According to DFT-r2SCAN, a Ga atom (bonded to 4 O; 3.47 Å from the defect) at an O vacancy (charge 0; the missing O was bonded to 2 In and 1 Ga; nearest metals In at 1.9 Å, In at 1.9 Å, Ga at 3.0 Å, In at 3.1 Å and Ga at 3.5 Å) in amorphous InGaZnO4 (a-InGaZnO4) (remark: such values missed their lab check; a learned potential made the glass) has a quadrupole coupling C_Q of ⁷¹Ga of 15.9 MHz and a field-gradient asymmetry η of 0.78.
According to LAK on r²SCAN geometries, a Ga atom (bonded to 4 O; 3.60 Å from the defect) at interstitial H (charge +1; as a hydroxyl; nearest metals Ga at 2.3 Å, Zn at 2.5 Å, In at 2.6 Å, In at 2.9 Å and Ga at 2.9 Å) in amorphous In-Ga-Zn oxide (In:Ga:Zn = 1:3:6) (remark: such values missed their lab check; a learned potential made the glass) has a quadrupole coupling C_Q of ⁷¹Ga of 22.2 MHz.
According to DFT-r2SCAN, a Ga atom (bonded to 6 O; 2.42 Å from the defect) at interstitial H (charge -1; as a hydroxyl; nearest metals Ga at 2.4 Å, In at 2.4 Å, Zn at 2.5 Å, Zn at 2.7 Å and In at 3.1 Å) in amorphous In-Ga-Zn oxide (In:Ga:Zn = 2:2:1) (remark: such values missed their lab check; a learned potential made the glass; metals trap two of the electrons, and in HSE06 such forms are almost never as stable as charge +1; includes a lasting rearrangement of the glass) has a quadrupole coupling C_Q of ⁷¹Ga of 9.1 MHz and a field-gradient asymmetry η of 0.85.
According to DFT-r2SCAN, a Ga atom (bonded to 4 O at 1.82 to 1.90 Å) (the 2nd highest in coupling of 3 such) in amorphous In-Ga-Zn-O (In:Ga:Zn = 1:4:1) (quenched sample no. 1, free of defects) (remark: such values missed their lab check; a learned potential made the glass) has a quadrupole coupling C_Q of ⁷¹Ga of -12.6 MHz and a field-gradient asymmetry η of 0.88.
At the LAK on r²SCAN geometries level, a Ga atom (bonded to 5 O; to 6 O without the defect; 2.45 Å from the defect) at an O vacancy holding one H (charge -1; as H on metal; the missing O was bonded to 1 In and 2 Ga; nearest metals Ga at 1.9 Å, In at 2.0 Å, Ga at 2.4 Å, Ga at 3.4 Å and Ga at 3.6 Å) in amorphous In-Ga oxide (In:Ga = 1:5) (remark: such values missed their lab check; a learned potential made the glass; metals trap two of the electrons, and in HSE06 such forms are almost never as stable as charge +1) shows a quadrupole coupling C_Q of ⁷¹Ga of 24.4 MHz.
At the LAK on r²SCAN geometries level, a Ga atom (bonded to 4 O; 3.65 Å from the defect) at interstitial H (charge -1; as a hydroxyl; nearest metals Ga at 2.4 Å, In at 2.7 Å, In at 2.8 Å, Ga at 3.1 Å and Zn at 3.4 Å) in amorphous In-Ga-Zn oxide (In:Ga:Zn = 1:3:2) (remark: such values missed their lab check; a learned potential made the glass; metals trap two of the electrons, and in HSE06 such forms are almost never as stable as charge +1) shows a quadrupole coupling C_Q of ⁷¹Ga of 14.5 MHz.
According to DFT-r2SCAN, a Ga atom (bonded to 4 O; 3.38 Å from the defect) at an O vacancy holding one H (charge +1; as H on metal; the missing O was bonded to 3 Ga; nearest metals Ga at 1.7 Å, Ga at 1.9 Å, Ga at 2.5 Å, Ga at 3.1 Å and Ga at 3.5 Å) in amorphous Ga2O3 (remark: such values missed their lab check; a learned potential made the glass; the sign means little, as η is near 1) has a quadrupole coupling C_Q of ⁷¹Ga of -11.8 MHz and a field-gradient asymmetry η of 0.91.
At the LAK on r²SCAN geometries level, a Ga atom (bonded to 5 O; 3.80 Å from the defect) at an O vacancy holding one H (charge +1; as H on metal; the missing O was bonded to 1 In, 1 Ga and 1 Zn; nearest metals Ga at 1.8 Å, In at 2.1 Å, Zn at 2.5 Å, Ga at 2.8 Å and Zn at 3.4 Å) in amorphous In-Ga-Zn-O (In:Ga:Zn = 1:2:1) (remark: such values missed their lab check; a learned potential made the glass) shows a quadrupole coupling C_Q of ⁷¹Ga of -30.0 MHz.